Simulation summary

tetragonal ZrHf₂GeO₈ (space group I4̄2m, No. 121) was studied in DFT (r2SCAN), where its mean atomic volume equals 10.9 A^3/atom.
tetragonal NiFeKAs₂ (space group I4̄m2, No. 119) was studied in DFT (r2SCAN), where its mean atomic volume equals 20.7 A^3/atom.
Within r2SCAN+rVV10, triclinic PtI₃Cl (space group P1̄, No. 2) is found to have a mean atomic volume of 32.4 A^3/atom.
orthorhombic IrOs₂CoRe₄ (space group Amm2, No. 38) was studied in DFT (r2SCAN), where its mean atomic volume equals 13.9 A^3/atom.